DFT results

Task: estimate the DFT (r2SCAN) result for the (110) surface of SrMgSe₂ (P4/mmm, No. 123) (8.9 Å thick film).
Answer: nearest-neighbor distance averaged over all atoms 2.806 Å, z_max − z_min of the slab's atomic positions 6.287 Å and minimum interatomic distance 2.589 Å

Task: estimate the DFT (r2SCAN) result for neutral silicon on the germanium site in ordered W₀.₅Mo₀.₅Ge₀.₅Si₁.₅ (P4mm, No. 99) (24-atom host supercell, chemical potentials taken from the elemental phases) (remark: doubtful: it includes the strain energy of another functional's geometry).
Answer: E_form -0.7 eV